First-principles data

V4Ag3O12 (C2) / r2SCAN+U / largest atomic magnetic moment: 0.26 μ_B / spontaneous magnetization: 0.04 T / modulus of the electron spin polarization P(EF): 100 % / min(E_non-FM) − EFM: 10 meV per magnetic atom
rock salt SrSe / hybrid DFT (HSE06) / calculated Eg^dir: 3.70 eV [measured: smallest direct gap 4.47 eV (NaCl structure, 2 K, at X)]